According to HSE06-D3//r2SCAN+rVV10, SiH2(NHtBu)2 adsorbed on bare Si(100), with buckled dimers (p(2×2)) (coverage 0.42 per nm², reacted: split into SiC8H21N2 (on Si) and H (on Si), 1 Si-H bond opened) (remark: the same calculation in r2SCAN+rVV10 missed its lab check; other products may be lower) has a reactive adsorption energy from the gas (negative if exothermic) of -3.59 eV.
At the ωB97M-V//r2SCAN+rVV10 level, ZrCl4 adsorbed on amorphous SiO2 with 4.1 Si-CH3 per nm² (coverage 0.69 per nm², reacted: split into ZrCl3 (on O) and Cl (on Si), 1 Zr-Cl bond opened) (remark: not checked against measurements; one small patch, and a learned potential made the glass; other products may be lower) shows a reactive adsorption energy from the gas (negative if exothermic) of -1.42 eV.